Simulation summary

tungsten phosphide (P-6m2) by DFT-PBE → ΔEf -0.4 eV/atom
TiVSi2 (R-3m), at the lattice parameters of TiTaSi2 by DFT-PBE → density of states N(E) averaged over approximately EF ± 0.2 eV 0.773 states/eV per atom, mean magnitude of the group velocity on the Fermi surface 2.543 10⁵ m/s
MnNi3F8 (P2/m), under biaxial strain of -0.8% in the (001) plane by PET-OMat-S (machine-learned potential) → V/N 12 A^3/atom
Pd6SiGe2 (P-6) by PET-OMat-S (machine-learned potential) → V/N 15 A^3/atom
KLaSn2O6 (P4/mmm) by SevenNet-0+D3(BJ) (machine-learned potential) → ΔEf -2.3 eV/atom
TiW (Cmmm) by EAM (force field) → V/N 17 A^3/atom
HfSn3O8 (P2/m), under biaxial strain of -1.2% in the (001) plane by PET-MAD-S 1.6 (machine-learned potential) → elastic strain energy 2.988 meV per atom, mean in-plane stress (negative in compression) -3.298 GPa
cubic perovskite cesium lead bromide, strained +1.8% in shear between [001] and [110] by CHGNet 0.3.0 (machine-learned potential) (remark: doubtful: a reported test of magnetic order or of stability may not show what is said of it) → min. optical phonon freq. at Γ (imag. as negative) -25.81 cm-1
MgCr4O7 (C2/c) by PBE+U → lattice parameter along the a axis 14.24 Å, b 8.993 Å, unit-cell parameter c 5.468 Å, cell angle beta (conventional cell) 112.4 deg
Cs2MnS2 (Ibam) by DFT-PBEsol → largest Cs–ligand distance in the first coordination shell 3.979 Å
nickel fluoride (P42/mnm), at the lattice parameters of VF2 by DFT-HSE06 → calculated VBM–CBM gap 5.5 eV; vs experiment: unstrained NiF2 (P42/mnm): band gap = 9.0 eV
tetragonal barium titanate (P4mm), under biaxial strain of +0.8% in the (110) plane by DFT-r2SCAN → elastic strain energy 1.165 meV per atom, mean in-plane stress (negative in compression) 2.158 GPa
Ge3HfF10 (Pmmm) by DFT-PBEsol (remark: doubtful: it includes the strain energy of another functional's geometry) → ΔEf -2.5 eV/atom
Na2Si2O5 (Ccc2), +1% biaxial strain in the (001) plane, other dimensions held by DFT-r2SCAN → elastic strain energy 1.454 meV per atom, mean in-plane stress (negative in compression) 1.825 GPa
GaBP2 (P3m1), under biaxial strain of -1.6% in the (0001) plane by PET-OMat-S (machine-learned potential) → V/N 16 A^3/atom
α-quartz silica by MACE-MPA-0 (machine-learned potential) → energy relative to the P6222 phase -3.32 meV per atom